First-principles data

indium gallium aluminum oxide In₂GaAlO₆ (Cm), +1.6% uniaxial strain along [010] by PET-OMAD-S+D3(BJ) (machine-learned potential) -> strain energy per atom 1.681 meV per atom, uniaxial stress (+ tensile, − compressive) 2.906 GPa
Li2TaNbO6 (R3), +2.4% biaxial strain in the (0001) plane by GGA-PBE -> calculated lowest direct band-gap energy E_dir 3.485 eV
ZnHgSTe (Pmm2), +3% shear strain between [100] and [001] by PET-OMat-S+D3(BJ) (machine-learned potential) (remark: without LO-TO splitting) -> highest-frequency Γ mode without LO–TO splitting 245 cm-1
TaMoAs₂Cl₂ (P6̄m2) by r2SCAN+rVV10 (remark: doubtful: it includes the strain energy of another functional's geometry) -> enthalpy of formation -0.50 eV/atom
Fe₅Co₃Ni₂ intermetallic (Cmmm), -1% biaxial strain in the (001) plane by EAM (force field) -> volume 11.3 Å³/atom
AgI (F-43m), started as zinc blende by r²SCAN (remark: doubtful: it includes the strain energy of another functional's geometry) -> energy difference ΔE with respect to the P4/nmm phase -14.34 meV per atom
CaCuAlSb2 (P3m1), +0.75% biaxial strain in the (0001) plane by GGA-PBEsol -> density of electronic states g(E) within roughly 0.2 eV on either side of the Fermi level 0.105 states/eV per atom, strain energy per atom 0.977 meV per atom, mean in-plane stress σ∥ (positive = tensile) 0.939 GPa
InAl₂GaP₃Sb (P1) by HSE -> calculated bandgap energy 1.47 eV
Ba2HfO4 (I4/mmm) by GGA-PBE -> elastic tensor component C33 183.0 GPa, elastic tensor component C44 46.24 GPa
HgSbSe₂S, ultrathin sheet by GGA-PBE -> conduction band minimum below the vacuum level 4.98 eV
CuBr, sheet by GGA-PBE (remark: without LO-TO splitting) -> highest-frequency Γ mode without LO–TO splitting 171 cm-1
chromium sulfide Cr₂S₃ (R3̄), +0.8% uniaxial strain along [0001] by CHGNet 0.3.0 (machine-learned potential) -> strain energy per atom 0.146 meV per atom, uniaxial stress (+ tensile, − compressive) 0.377 GPa
elpasolite Rb₂NaCrF₆ by GGA-PBE -> calculated bandgap energy 2.29 eV
cobalt palladium silicide CoPdSi₂ (P2₁), +3% biaxial strain in the (100) plane by GGA-PBEsol -> density of electronic states g(E) within roughly 0.2 eV on either side of the Fermi level 0.432 states/eV per atom, strain energy per atom 15.70 meV per atom, mean in-plane stress σ∥ (positive = tensile) 6.627 GPa
CoFe intermetallic (Imma), started as C2/m by GGA-PBE -> enthalpy of formation -0.04 eV/atom
Fe₄CoPtNi₂ intermetallic (P4/mmm) by MACE-MPA-0 (machine-learned potential) -> enthalpy of formation 0.00 eV/atom